PBEsol run on SiO2(101) (α-cristobalite, 4.9 single silanols/nm²), band of the O-H stretch of hydrogen-bonded OH bonded to Ge (the higher in wavenumber of 2 such; one mode per cell) at the reacting site before the step Ge-O-H* + Hf(NMe2)4 → Ge-O-Hf(NMe2)3* + HNMe2 (earlier: GeCl4 binds at O-H and loses Cl as HCl, then H2O replaces the grafted group's Cl with OH, releasing HCl (three times)), supercell cross-section 1.6 nm² (remark: not checked against measurements) finished: IR intensity per cell with the field normal to the surface = 36 km/mol
rev-vdW-DF2 run on β-Si3N4(0001) with 6.0 NH2/nm² and 6.0 NH/nm², band of the rock of NH2 bonded to Si (mixed with the bend of CH bonded to two C and Ru; 2 modes per cell) at the reacting site after the step N-H* + RuCp2 → N-Ru(C5H5)* + CpH, supercell cross-section 1.5 nm² (remark: not checked against measurements; the product may have lower forms) finished: IR intensity per cell with the field normal to the surface = 38 km/mol
PBEsol run on amorphous HfO2 surface with 6.7 OH groups per nm², band of the antisymmetric Mo-O stretch of O bonded to Hf and Mo (one mode per cell) at the reacting site after the step O-H* + MoO2Cl2 → O-MoO2Cl* + HCl, supercell cross-section 1.2 nm² (remark: not checked against measurements; one small patch, and a learned potential made the glass; the product may have lower forms) finished: IR intensity per cell with the field normal to the surface = 8.8 km/mol
PBEsol run on (2×1)-reconstructed Si(100) surface with each dimer atom capped by a single H, band of the bend of SiH bonded to three Si (the higher in wavenumber of 2 such; one mode per cell) at the reacting site after the step Si-H* + Ir(acac)3 → Si-Ir(acac)2* + Hacac, supercell cross-section 1.2 nm² (remark: not checked against measurements; the product may have lower forms) finished: IR intensity per cell with the field normal to the surface = 0.0 km/mol